{"compound": "rock-salt strontium polonide", "system": "conduction electrons", "method": "HSE06 + spin-orbit coupling", "thermoelectric power (TEP) at 600 K with doping of 1e+18 per cubic centimetre [uV/K]": -563, "thermoelectric power (TEP) at 600 K with doping of 1e+19 per cubic centimetre [uV/K]": -366, "thermoelectric power (TEP) at 600 K with doping of 1e+20 per cubic centimetre [uV/K]": -180, "thermoelectric power (TEP) at 600 K with doping of 1e+21 per cubic centimetre [uV/K]": -54}